BrCd₂Cl₃O₄Pb₄ (#1), ε_biax = -1.5% in the (010) plane
functional: r2SCAN+rVV10
first-shell O bond distance (max.): 2.332 Å
perpendicular strain ε_⊥ along the (010) normal: 1.411 %

CaGe₄O₉ (#5), ε_biax = +1% in the (010) plane
functional: r²SCAN
first-shell O bond distance (max.): 1.925 Å
perpendicular strain ε_⊥ along the (010) normal: -0.938 %